First-principles data

* CrVO$_{2}$ (R-3m): r2SCAN (remark: not the ground state; doubtful: it relaxed to a cell whose proportions differ from the given one's by over 8%; without LO-TO splitting) highest optical phonon frequency at Γ 658 1/cm
* RuRb$_{4}$O$_{4}$ (C2/m): r2SCAN (remark: without LO-TO splitting) highest optical phonon frequency at Γ 691 1/cm
* ordered AlP$_{0.4}$As$_{0.4}$Sb$_{0.2}$ (R3m): r2SCAN (remark: without LO-TO splitting) highest optical phonon frequency at Γ 455 1/cm
* SnGe$_{4}$Pb (Imm2), at 3 GPa: SevenNet-l3i5 (machine-learned potential) (remark: without LO-TO splitting) highest optical phonon frequency at Γ 241 1/cm
* YLaRbKTe$_{4}$ (P2/m): HSE06 (remark: without LO-TO splitting) highest optical phonon frequency at Γ 166 1/cm
* InAgPdCo (Pmmm), shear strain of +4.5% between the [001] and [010] directions: CHGNet 0.3.0 (machine-learned potential) (remark: doubtful: it relaxed to a cell whose proportions differ from the given one's by over 8%; without LO-TO splitting) highest optical phonon frequency at Γ 202 1/cm
* SrAg2SiSTe3 (Cm): PBEsol (remark: without LO-TO splitting) highest optical phonon frequency at Γ 494 1/cm
* Ga$_{2}$NiCuCa (I-4m2): PBEsol (remark: without LO-TO splitting) highest optical phonon frequency at Γ 242 1/cm